When the (001) surface of LaIr2Si2 (space group I4/mmm) (ending in half a plane of La over Si) is calculated with DFT-r2SCAN, the γ_surf is 1.4 J/m2.